First-principles data

r²SCAN+rVV10 predicts that Sn4BiSb (space group Pmmm) has a volume per atom of 28.5 A^3/atom.
r²SCAN gives Pd15AuBi4 (space group P4/mmm) an average interband ε₂ between 800 and 2500 nm of 50.
r²SCAN gives RhPtSb4 (space group P21/c) an average interband ε₂ between 800 and 2500 nm of 18.
r²SCAN gives NaCaBeSi2O6F (space group P212121) an abs(CQ) for Ca of 2.98 MHz, a maximum calcium nuclear quadrupole resonance (NQR) frequency of 0.591 MHz, a beryllium electric field gradient (Vzz) of 0.163 ×10²¹ V/m², a quadrupole asymmetry parameter for beryllium of 0.54, an abs(CQ) for Be of 0.209 MHz and a maximum beryllium nuclear quadrupole resonance (NQR) frequency of 0.109 MHz.